compound; space group; case; method; remark; result; observed
NaHgTe; C2/m; -; r2SCAN+rVV10; -; mean atomic volume 31 Å³/atom; -
Mg3ZnSeTe3; Cm; -; DFT-r2SCAN; -; bulk modulus B0 42 GPa; -
Ta2Cu; I4/mmm; -; DFT-r2SCAN; -; lowest optical phonon frequency at Γ (imaginary shown as negative) 97.77 1/cm; -
SnGe4Se4Te; R3m; -; optB86b-vdW; -; formation energy per atom -0.3 eV atom⁻¹; -
FePtNi; I4mm; -; DFT-HSE06; doubtful: it relaxed to a cell whose proportions differ from the given one's by over 8%; lowest optical phonon frequency at Γ (imaginary shown as negative) 145.7 1/cm; -
LaAlSeS; Pm; -; WC; -; formation energy per atom -1.5 eV atom⁻¹; -
WMoSSe3; P3m1; -; r2SCAN+D3(BJ); without LO-TO splitting; maximum zone-center phonon frequency (no LO-TO splitting) 440 1/cm; -
TaIr2B4; Immm; -; DFT-PBEsol; -; Debye temperature from elastic wave velocities 507.0 K; -
ZrTiSe4; P2/m; -3% uniaxial strain along [010]; rVV10; -; lowest optical phonon frequency at Γ (imaginary shown as negative) -92.15 1/cm; -
HfZn5; Cmmm; -; r2SCAN+SOC; -; formation energy per atom -0.1 eV atom⁻¹; -
Ti4AgAl3; I4/mmm; -; DFT-HSE06; -; "density of states within about 0.2 eV of the Fermi energy 0.683 states/eV per atom; G_VRH 59.39 GPa; Hill Young's modulus EH 153.3 GPa; single-crystal elastic constant C11 175.5 GPa; single-crystal elastic constant C12 87.88 GPa; single-crystal elastic constant C13 98.42 GPa"; -
Ge3Si5; R3m; +1.6% uniaxial strain along [0001]; HSE12s; -; mean atomic volume 21 Å³/atom; -
Cs2KLaF6; Fm-3m; -; DFT-HSE06; -; "density 3.952 g cm⁻³; mean nearest-neighbour distance 2.568 Å; a-axis lattice constant 9.787 Å; mean distance between the lanthanum site and the 6 closest atoms 2.309 Å"; a = 9.65 Å (cubic elpasolite)
Ti2TaNbCu8; C2/m; -1% biaxial strain in the (010) plane; DFT-PBEsol; -; "density of states within about 0.4 eV of the Fermi energy 0.445 states/eV per atom; energy relative to the unstrained structure 3.139 meV/atom; average in-plane stress (σxx + σyy)/2 (tensile > 0) -3.929 GPa"; -
BaZn4Ge2Si; P4/mmm; -; SevenNet-l3i5 (machine-learned potential); -; lowest optical phonon frequency at Γ (imaginary shown as negative) 39.73 1/cm; -
Pb9Te2Se; C2/m; -; DFT-r2SCAN; -; formation energy per atom -0.1 eV atom⁻¹; -
SrSiF6; Fm-3m; -; DFT-PBEsol; -; "density 2.774 g cm⁻³; mean nearest-neighbour distance 1.789 Å; a-axis lattice constant 8.193 Å; mean distance between the strontium site and the 6 closest atoms 2.393 Å"; -
4H-SnS2; -; +1% biaxial strain in the (0001) plane; rev-vdW-DF2; -; mean atomic volume 23 Å³/atom; -
Sc2SiGeO7; Cm; -2.25% biaxial strain in the (001) plane; DFT-PBEsol; -; static k value 11; -
Rb4BeP2; R-3m; -; DFT-PBEsol; -; bulk modulus B0 17 GPa; -
Cd2Al2Se5; P-3m1; -; rVV10; -; formation energy per atom -0.7 eV atom⁻¹; -
Nb4SnC2P; P-6m2; -; DFT-r2SCAN; -; bulk resistivity at room temperature 27 uOhm cm; -
Cd4MgSeTe4; R3m; -; DFT-PBEsol; -; Debye temperature from elastic wave velocities 166.4 K; -
Nb2Ti3Ir; R-3m; -; DFT-PBEsol; without LO-TO splitting; maximum zone-center phonon frequency (no LO-TO splitting) 419 1/cm; -